Compound	Case	Method	Remark	Absolute IR intensity A per cell (E-field perpendicular to the surface) [km/mol]
α-cristobalite SiO2(101) surface with 4.9 single silanol groups per nm²	band of the Si-O stretch of OH bonded to Si (mixed with the bend of OH bonded to Si; motion of the slab's own bonds; 6 modes per cell) at the reacting site before the step Ru(chd)(CO)3 → Ru(chd)(CO)2* + CO (chd = 1,3-cyclohexadiene), 1.6 nm² cell	rev-vdW-DF2	not checked against measurements	400